With PET-OMAD-S (machine-learned potential), we obtain for Heusler ZrNi2Ga (Fm-3m) a bulk modulus K of 154 GPa.
With PET-OMat-S (machine-learned potential), we obtain for InGaNAs (R3m) a bulk modulus K of 66 GPa.
With DFT (r2SCAN), we obtain for SrCd4 (I4/mmm, tetragonal) a bulk modulus K of 43 GPa.
With DFT (PBEsol), we obtain for V3CdN (Pm-3m) (on the lattice of Ni3CdN) a bulk modulus K of 362 GPa.